Calculated properties

crystal & system & functional & closest-contact distance between adsorbate H and surface H atoms not bonded to each other [Å] \\
\hline
SiH2(NHtBu)2 adsorbed on Si(111), with one CH3 on each top Si atom & adsorbed without dissociation, 0.65/nm² & r2SCAN+rVV10 & 2.23 \\